Crystal  Symmetry  Case  Method  Remark  Result
Mo(NH)Br<sub>3</sub>/β-Mo<sub>2</sub>N(001) (mixed Mo/N termination)  -  -  optB88-vdW//rev-vdW-DF2  the same calculation in rev-vdW-DF2 missed its lab check; the program warned about an electronic state  formation energy (reference phases: Mo(s), HBr(g), NH<sub>3</sub>(g), H<sub>2</sub>(g)) -6.04 eV
interstitial H in amorphous In-Zn oxide (In:Zn = 2:1)  -  168-atom sample no. 2, Fermi level at the conduction band minimum, against ½H2  HSE  a learned potential made the glass; not checked against measurements; includes a lasting rearrangement of the glass  defect formation energy at the lowest-energy site (q = -1, OH beside two trapped electrons) 0.10 eV
ZnO  -  F<sub>O</sub>–Vac<sub>Zn</sub> pair, charge +1, spin 1, about Cs symmetry  DD-PBE0 on HSE06 geometries  -  total spin population on the F atoms 0.00 electrons; total spin population on the O atoms 1.95 electrons; total spin population on the Zn atoms 0.05 electrons
pristine RuAl(110)  -  Ru atom (bonded to 6 C, and to 2 Al and 2 Ru of the surface) of intact adsorbed (2,4-dimethylpentadienyl)(ethylcyclopentadienyl)ruthenium, coverage 1.00 per nm²  r2SCAN ΔSCF on r2SCAN+rVV10 geometries  not checked against measurements; partly dissociated, with a bond stretched by over 18%; less sure for a transition metal in a compound  core-level Ru 3d5/2 binding-energy shift (relative to Ru bonded to 10 C in gaseous Ru(EtCp)(dmpd), after adding the adsorbate-free surface's work function) -1.32 eV; initial-state part of the Ru 3d5/2 shift (relative to Ru bonded to 10 C in gaseous Ru(EtCp)(dmpd), after adding the adsorbate-free surface's work function) 1.19 eV; final-state (screening) part of the Ru 3d5/2 shift (relative to Ru bonded to 10 C in gaseous Ru(EtCp)(dmpd), after adding the adsorbate-free surface's work function) -2.51 eV
an O vacancy with added S near the interface of amorphous HfO2 on amorphous InGaZn4O7  -  0.6 Å into the amorphous InGaZn4O7 from interface 1  r²SCAN  one site in one model; a metastable level in HSE06; the glass itself may hold the carrier; the same calculation in HSE06 missed its lab check  (+1/0) charge transition level above the VBM of amorphous InGaZn<sub>4</sub>O<sub>7</sub> 0.22 eV
SiCl<sub>3</sub>N(CH<sub>3</sub>)<sub>2</sub> adsorbed on NiSi(111) exposing both Ni and Si atoms  -  -  rev-vdW-DF2  this method missed its lab check on binding energies  harmonic-oscillator adsorption free energy at 10 Pa, 200 °C 0.73 eV; harmonic-oscillator adsorption free energy at 10 Pa, 300 °C 1.02 eV; harmonic-oscillator adsorption free energy at 10 Pa, 400 °C 1.31 eV
4H-SiC (P63mc) with Al on 1.56% of the Si sites (7.6×10²⁰ cm⁻³)  -  periodic array of neutral dopants, site beside 4 C (hexagonal), at the undoped r2SCAN lattice, a competing form, moved to the site beside 4 C (quasi-cubic), site symmetry 3m  r²SCAN  not checked against measurements  energy relative to the preferred configuration with 3m site symmetry 0.00 eV; average distance from Al to its nearest neighbors 1.975 Å; off-centre displacement of aluminum 0.00 Å
interstitial hydrogen in amorphous indium gallium zinc oxide (In:Ga:Zn = 2:3:1)  -  174-atom sample no. 4  r²SCAN  a learned potential made the glass; the activation energy is too high, to judge by measurements  long-range migration enthalpy E<sub>m</sub> from the ground-state site, q = +1 1.31 eV
asymmetric 33.6° grain boundary (-2 -13 5)/(-3 -3 2) (Σ33) in bcc Nb  -  -  r²SCAN  -  distance from the center of the largest interstitial hole to the nearest nucleus 2.21 Å
the gas-phase dissociation IF2⁺ → IF + F⁺  -  -  ωB97M-V//ωB97X-D3(BJ)  not checked against measurements  dissociation energy at 0 K 9.62 eV
CO substituting for Te in freestanding monolayer 2H-MoTe<sub>2</sub>  -  -  rev-vdW-DF2  a lower bound, as the guest's own compounds aren't counted; not checked against measurements  formation energy of the defect in its neutral state, Mo-rich, with C from graphite and O from O<sub>2</sub> gas -0.25 eV; formation energy of the defect in its neutral state, Te-rich, with C from graphite and O from O<sub>2</sub> gas 0.01 eV
rutile SnO<sub>2</sub>  P4<sub>2</sub>/mnm, No. 136  C<sub>O</sub>, charge +4, C relaxed off the site, like an interstitial beside a vacancy, no free-carrier scattering, 1e20 defects/cm³, averaged over directions  r2SCAN + T-matrix and Boltzmann transport  this method missed its lab check on dopants that give free carriers; the defect's scattering is probably a little low  LTC at room temperature with the defect modelled solely by changes in interatomic force constants 18.6 W/m-K